| crystal | space group | case | method | result |
|---|---|---|---|---|
| NiPtF6 | R-3 | neutral interstitial Cu (Cu_{i}), 32-atom cell | GGA-PBEsol | net spin moment of the cell 7 μB; largest spin moment on one atom 1.565 μB |
| L12 DyAl3 | - | - | HSE | density of states within about 0.2 eV of the Fermi level 1.071 states/eV per atom; spin polarisation near the Fermi level -75.93 %; largest spin moment on one atom 4.597 μB |
| ordered In0.5Al0.5As0.5Sb0.5 | Cm | neutral Sb vacancy (V_{Sb}) (site 4 of 4), 32-atom cell, from the pure elements | PET-MAD-S 1.6 (machine-learned potential) | formation energy 2.27 eV |
| La2PtAl | R3m | - | optPBE-vdW | density of states within about 0.2 eV of the Fermi level 0.914 states/eV per atom; mean Fermi velocity 2.895 10⁵ m/s |